{"compound": "3C-silicon carbide", "space_group": "F-43m", "system": "Ba at the Si position, charge state +2, 4 unpaired electrons, free-carrier scattering neglected, defect concentration 1 × 10²⁰ cm⁻³", "method": "PBEsol (partly with r2SCAN force constants) + T-matrix and Boltzmann transport", "remark": "the same calculation in r2SCAN missed its lab check on dopants that give free carriers; the defect's scattering is probably a little low; leaves out scattering by the defect's spin or reorientation", "mean defect-induced phonon scattering rate at 2 THz [ns⁻¹]": 8.8, "mean defect-induced phonon scattering rate at 3 THz [ns⁻¹]": 970, "mean defect-induced phonon scattering rate at 4 THz [ns⁻¹]": 59, "mean defect-induced phonon scattering rate at 6 THz [ns⁻¹]": 56, "mean defect-induced phonon scattering rate at 8 THz [ns⁻¹]": 140, "mean defect-induced phonon scattering rate at 12 THz [ns⁻¹]": 120}